DFT results

At the r²SCAN+rVV10 level, orthorhombic Co1 Er5 Sb2 (Pnma) shows a n(Sb 5p) per atom summed over filled states of 3.8 and a band center ε_5p − E_F of occupied Sb states of -3.22 eV. According to DFT (r2SCAN), orthorhombic Ge1 V12 Zn3 (Pmmm) has a n(Ge 4p) per atom summed over filled states of 3.3 and a band center ε_4p − E_F of occupied Ge states of -3.72 eV. According to r²SCAN+rVV10, triclinic F12 Hg1 Sb2 (P1̄) has a n(Hg 5d) per atom summed over filled states of 9.9, an occupied Hg 5d band centre relative to the VBM of -2.99 eV, a n(Sb 5s) per atom summed over filled states of 0.6, an occupied Sb 5s band centre relative to the VBM of -7.06 eV, a n(Sb 5p) per atom summed over filled states of 0.8 and an occupied Sb 5p band centre relative to the VBM of -3.62 eV. At the DFT (r2SCAN) level, monoclinic K6 O7 Ti2 (P2₁/c) shows a n(K 3p) per atom summed over filled states of 6.0, an occupied K 3p band centre relative to the VBM of -12.11 eV, a n(Ti 3d) per atom summed over filled states of 2.2, an occupied Ti 3d band centre relative to the VBM of -1.76 eV, a n(O 2p) per atom summed over filled states of 5.1 and an occupied O 2p band centre relative to the VBM of -1.09 eV. At the DFT (r2SCAN) level, tetragonal Co1 Ir2 Ti3 (P4/mmm) shows a n(Ti 3d) per atom summed over filled states of 2.9, a band center ε_3d − E_F of occupied Ti states of -2.73 eV, a n(Co 3d) per atom summed over filled states of 7.8, a band center ε_3d − E_F of occupied Co states of -2.73 eV, a n(Ir 5d) per atom summed over filled states of 8.0 and a band center ε_5d − E_F of occupied Ir states of -3.80 eV. At the DFT (r2SCAN) level, orthorhombic Cr1 Li2 N3 Sr1 (Pbca) shows a n(Cr 3d) per atom summed over filled states of 4.4, an occupied Cr 3d band centre relative to the VBM of -3.72 eV, a n(N 2p) per atom summed over filled states of 4.3 and an occupied N 2p band centre relative to the VBM of -3.24 eV. According to DFT (r2SCAN), cubic Mg3 Ni2 Sn1 (Fd3̄m) has a n(Ni 3d) per atom summed over filled states of 9.1, a band center ε_3d − E_F of occupied Ni states of -1.72 eV, a n(Sn 5s) per atom summed over filled states of 1.6, a band center ε_5s − E_F of occupied Sn states of -8.22 eV, a n(Sn 5p) per atom summed over filled states of 3.6 and a band center ε_5p − E_F of occupied Sn states of -3.75 eV. At the DFT (r2SCAN) level, orthorhombic Au3 Ca2 Sb1 (Pmm2) shows a n(Au 5d) per atom summed over filled states of 9.8, a band center ε_5d − E_F of occupied Au states of -4.54 eV, a n(Sb 5s) per atom summed over filled states of 1.8, a band center ε_5s − E_F of occupied Sb states of -9.55 eV, a n(Sb 5p) per atom summed over filled states of 4.1 and a band center ε_5p − E_F of occupied Sb states of -3.05 eV. According to DFT (r2SCAN), monoclinic Mg1 Na2 O4 Rh1 (P2/m) has a n(Rh 4d) per atom summed over filled states of 7.0, a band center ε_4d − E_F of occupied Rh states of -3.29 eV, a n(O 2p) per atom summed over filled states of 5.1 and a band center ε_2p − E_F of occupied O states of -3.32 eV. According to r²SCAN+rVV10, monoclinic C₈H₄ClN₂OTl (P2₁/c) has a n(O 2p) per atom summed over filled states of 4.4, an occupied O 2p band centre relative to the VBM of -3.50 eV, a n(N 2p) per atom summed over filled states of 3.2, an occupied N 2p band centre relative to the VBM of -4.16 eV, a n(H 1s) per atom summed over filled states of 0.7 and an occupied H 1s band centre relative to the VBM of -5.80 eV. At the DFT (r2SCAN) level, BaCaBi4O8 (R3m) shows a n(O 2p) per atom summed over filled states of 5.1 and an occupied O 2p band centre relative to the VBM of -2.92 eV. At the r²SCAN+U level, monoclinic F6 In1 Ti1 Tl1 (Cm) shows a n(Tl 6s) per atom summed over filled states of 1.9, an occupied Tl 6s band centre relative to the VBM of -2.89 eV, a n(Tl 6p) per atom summed over filled states of 0.4, an occupied Tl 6p band centre relative to the VBM of -3.64 eV, a n(In 5s) per atom summed over filled states of 1.7 and an occupied In 5s band centre relative to the VBM of -0.83 eV.